Calculated properties

formula, method, segregation energy relative to the bulk [eV], Φ_Bn shift [eV]
"As_Si in the film at the a-Ti0.33Si0.67/Si interface (sample 1, site 12, neighbors: 4 Ti, 4 Si)", HSE06 + spin-orbit coupling, -0.54, 0.005
"substitutional B on Si site 1 of plane 4, with 4 Si nearest neighbors, in wide sample 1 of an amorphous Ti0.50Si0.50 contact to Si", "r2SCAN (VASP, unrelaxed, cells: 2)", -0.78, 0.297